First-principles data

Task: estimate the DFT (PBEsol) result for orthorhombic CsPbBr3 [Pnma] (-1% uniaxial strain along [100]).
Answer: calculated energy band gap 2.73 eV

Q: What does HSE06 hybrid DFT give for GeSi3O8 [No. 12] (+1.5% biaxial strain in the (010) plane)?
A: The calculated minimum vertical band gap is 5.417 eV.